Simulation summary

In1 Sb1, Cu replacing In
functional: HSE06 hybrid DFT
remark: this charge state isn't settled
d_min(Cu–Sb), q = 0: 2.55 Å
Cu off-site displacement, q = 0: 0.06 Å
d_min(Cu–Sb), q = -1: 2.56 Å
Cu off-site displacement, q = -1: 0.06 Å
d_min(Cu–Sb), q = -2: 2.56 Å
Cu off-site displacement, q = -2: 0.07 Å